[PET-MAD-S 1.6 (machine-learned potential)] monoclinic Ga5P3NAs (space group No. 8): bulk modulus = 87 GPa
[MACE-MPA-0+D3(BJ) (machine-learned potential)] rhombohedral Cd2Zn2Te3Se (space group No. 160): bulk modulus = 45 GPa
[LDA] cubic B4As3N (space group No. 215): bulk modulus = 174 GPa
[MACE-MPA-0 (machine-learned potential)] Ga5P2As2Sb (space group R3m): bulk modulus = 64 GPa
[GGA-PBEsol] orthorhombic KCuS2 (space group No. 63): bulk modulus = 20 GPa
[SevenNet-0 (machine-learned potential)] VW2Si6 (space group Fmmm): bulk modulus = 219 GPa
[PET-OMat-S+D3(BJ) (machine-learned potential)] monoclinic In4Ga2TeSe5 (space group No. 8): bulk modulus = 27 GPa
[PET-OMat-S+D3(BJ) (machine-learned potential)] HfZrCl8 (space group P2): bulk modulus = 11 GPa
[PET-OMat-S (machine-learned potential)] In2Te5 (space group I4/m): bulk modulus = 15 GPa
[PET-OMAD-S+D3(BJ) (machine-learned potential)] monoclinic Al3GaTeSe3 (space group No. 8): bulk modulus = 35 GPa
[revPBE] monoclinic K4AgAuAs2 (space group No. 12): bulk modulus = 19 GPa
[GGA-PBE] tetragonal LiAgO (space group No. 139): bulk modulus = 64 GPa
[rigid-ion Morse (force field)] orthorhombic Sn2SiGeO8 (space group No. 71): bulk modulus = 253 GPa
[SevenNet-l3i5 (machine-learned potential)] HfNb2Zr3C3N3 (space group P31m): bulk modulus = 273 GPa
[PET-OMat-S (machine-learned potential)] orthorhombic PtNiZn2 (space group No. 47): bulk modulus = 158 GPa
[GGA-PBEsol] tetragonal Ge5SiN8 (space group No. 82): bulk modulus = 204 GPa